Calculated properties

rhombohedral SrRh2Zn in R-3m
functional: vdW-DF2
density of electronic states g(E) within roughly 0.2 eV on either side of the Fermi level: 0.774 states/eV per atom
avg. Fermi velocity vF: 2.068 10⁵ m/s

tetragonal BaSr2Ca3 (110) in P4/mmm, 13.0 Å slab
functional: DFT-r2SCAN
remark: doubtful
density of electronic states g(E) within roughly 0.2 eV on either side of the Fermi level: 1.321 states/eV per atom

Nb4AlC2P in P-6m2, (11-20) surface, 7.9 Å film
functional: DFT-r2SCAN
density of electronic states g(E) within roughly 0.2 eV on either side of the Fermi level: 0.635 states/eV per atom

PdAl2, (110)-cut slab, t ≈ 15 Å, outermost Al atoms replaced with Si
functional: DFT-HSE06
density of electronic states g(E) within roughly 0.2 eV on either side of the Fermi level: 0.380 states/eV per atom

trigonal CoPt2Ni2Si4 (11-20) in P3m1, 3.9 Å slab
functional: r2SCAN+rVV10
density of electronic states g(E) within roughly 0.2 eV on either side of the Fermi level: 0.729 states/eV per atom

cubic MgMnRhPt (110) in F-43m, 4.3 Å slab
functional: PBEsol+SOC
density of electronic states g(E) within roughly 0.2 eV on either side of the Fermi level: 0.829 states/eV per atom
maximum spin magnetic moment on a single atom: 3.565 Bohr magnetons
max. abs. orbital moment on a single atom: 0.028 Bohr magnetons

tetragonal SnZn2Sb2 (100) in I4cm, 8.3 Å slab
functional: DFT-PBEsol
density of electronic states g(E) within roughly 0.2 eV on either side of the Fermi level: 0.319 states/eV per atom

TiCo in Cmcm, (001) surface, 4.0 Å film
functional: DFT-PBEsol
density of electronic states g(E) within roughly 0.2 eV on either side of the Fermi level: 1.044 states/eV per atom

orthorhombic In3Te (001) in Pnma, 9.7 Å slab
functional: DFT-HSE06
remark: doubtful
density of electronic states g(E) within roughly 0.2 eV on either side of the Fermi level: 0.360 states/eV per atom

Mg2Rh in I4/mmm, (110) surface, 11.2 Å film
functional: DFT-PBEsol
remark: doubtful
density of electronic states g(E) within roughly 0.2 eV on either side of the Fermi level: 0.462 states/eV per atom

tetragonal SrLa4Te5 (100) in I4/mmm, 9.1 Å slab
functional: AM05
density of electronic states g(E) within roughly 0.2 eV on either side of the Fermi level: 0.682 states/eV per atom

HgTl in Pm-3m, (110) surface, 10.6 Å film
functional: r2SCAN+SOC
remark: doubtful
density of electronic states g(E) within roughly 0.2 eV on either side of the Fermi level: 0.527 states/eV per atom